| Compound | System | Method | Remark | Result |
|---|---|---|---|---|
| reaction Ru(cod)(CO)3* → Ru(CO)3* + cod* on Ru(0001) precovered with 7.5 NH per nm² | 1.59 nm² cell, cod: 1,5-cyclooctadiene | r2SCAN+rVV10//rev-vdW-DF2 | the same calculation in rev-vdW-DF2 missed its lab check on clean surfaces' barriers; the layer has a lower arrangement that the search missed; only an estimate, as no saddle converged | transition-state energy relative to the gas-phase reactant -1.41 eV; ΔΔE_TS (covered − clean, each vs. gas phase) 1.16 eV |
| H2O2* → OOH* + H* on Mo(110) already carrying 2.7 × 10¹⁴ CH2CHCH2/cm² | simulation cell of 1.12 nm² in the surface plane | rev-vdW-DF2 | this method missed its lab check on clean surfaces' barriers; only an estimate, as no saddle converged; a reactant or product has no intact minimum | transition-state energy relative to the gas-phase reactant -0.46 eV |